Calculated properties

r²SCAN+rVV10 with HSE06 band edges run on hexagonal Zr(10-10) on HfO2(010) (Pbca), fit 2 (remark: this method failed a lab check: a barrier's change between two metals on one substrate) finished: n-SBH = 0.888 eV, p-SBH = 5.12 eV